DFT results

Crystal; Space group; Case; Theory; Remark; Substitution energy [eV]
LiHg3; P63/mmc; Mg_Li center, 1-in-6 doping, with +1.2% equibiaxial strain parallel to (0001); PET-OMAD-S (machine-learned potential); -; 0.39
Mg2CdZnO4; P4mm; Cl substituting for O (next to 1 Cd, 1 Mg and 4 Zn), 1 in 16; DFT-PBE; -; 2.68
HfSSe; P-6m2; Cl_Se center, on 1 of 8 sublattice sites; r²SCAN+D3(BJ); -; -0.92
YF3; Pm-3m; Sn_Y center, on 1 of 8 sublattice sites; DFT-PBE; -; 7.83
chalcopyrite CuGaSe2; -; Mg_Cu center, 1-in-8 doping, with -1.6% equibiaxial strain parallel to (001); WC; doubtful: it includes the strain energy of another functional's geometry; -0.79
In5AlAs6; P1; P_As center (site 4 of 6), on 1 of 12 sublattice sites; r²SCAN+SOC; doubtful: it includes the strain energy of another functional's geometry; 0.02
RbSn2AsBr2; P-6m2; Se substituting for Br, 1 in 8; PET-OMat-S (machine-learned potential); -; 0.96
TaNbN; P31m; Cl_N center (site 2 of 2), on 1 of 9 sublattice sites; DFT-PBEsol; -; 5.76
VMoN2; P-3m1; P_N center, on 1 of 18 sublattice sites; DFT-PBEsol; -; 2.88
InGa2Al3P6; Cm; Si_Ga center, on 1 of 6 sublattice sites; DFT-PBEsol; doubtful; 1.12
InGa2AsSb2; I-4m2; Hf substituting for In, 1 in 5; DFT-PBEsol; doubtful; 0.98
Th2SiGeO8; I-4m2; B substituting for Ge, 1 in 4; PET-OMat-S (machine-learned potential); -; 0.08